Calculated properties

Within r2SCAN, a Ga atom (bonded to 4 O; 3.16 Å from the defect) (the lower in coupling of 2 such) at an O vacancy with two H 4.2 and 7.2 Å away (charge +2; as one H on metal and a hydroxyl; the missing O was bonded to 3 Ga; the metals nearest to the vacant site are Ga at 1.9 Å, Ga at 2.2 Å, Ga at 2.3 Å, Ga at 3.0 Å and Ga at 3.0 Å) in In-Ga-O in the amorphous phase (In:Ga at. ratio 1:5) (remark: such values missed their lab check; a learned potential made the glass) is found to have a ⁷¹Ga quadrupolar coupling constant C_Q of -20.1 MHz and an asymmetry η<sub>Q</sub> of the quadrupole coupling tensor of 0.84.